Compound  Space group  Theory  MnNi5–CoNi5 mixing energy (Cmmm endmembers as reference) [meV per atom]  ν_VRH  Longitudinal sound velocity v_l (polycrystalline) [km s⁻¹]  S-wave velocity of the polycrystalline material [km s⁻¹]  Debye temperature from elastic constants [K]
MnCoNi10  C2/m, no. 12  PBEsol  -1.952  0.286  6.369  3.486  528.0